We ran HSE on SnZnRb$_{2}$Se$_{4}$ (I$\bar{4}$2m) (window: 150 450) and found that its Raman shift of the strongest line from 150 to 450 cm⁻¹ calculated with HSE06 is 199 1/cm, its Raman scattering efficiency of the strongest peak in the 150–450 cm⁻¹ range (HSE06) is 1709.3 10⁻⁹ per cm and steradian, its total Raman scattering efficiency in the 150–450 cm⁻¹ range (HSE06, LO modes excluded) is 2565.9 10⁻⁹ per cm and steradian, its fraction of the full spectrum's integrated Raman intensity due to the strongest line from 150 to 450 cm⁻¹, calculated with HSE06 is 50 % and its highest zone-centre vibrational wavenumber from HSE06, excluding the LO shift is 255 1/cm.
We ran HSE on ZnNa$_{2}$SiSe$_{4}$ (I$\bar{4}$2m) (window: 150 450) and found that its Raman shift of the strongest line from 150 to 450 cm⁻¹ calculated with HSE06 is 223 1/cm, its Raman scattering efficiency of the strongest peak in the 150–450 cm⁻¹ range (HSE06) is 1321.5 10⁻⁹ per cm and steradian, its total Raman scattering efficiency in the 150–450 cm⁻¹ range (HSE06, LO modes excluded) is 2174.0 10⁻⁹ per cm and steradian, its fraction of the full spectrum's integrated Raman intensity due to the strongest line from 150 to 450 cm⁻¹, calculated with HSE06 is 51 % and its highest zone-centre vibrational wavenumber from HSE06, excluding the LO shift is 427 1/cm.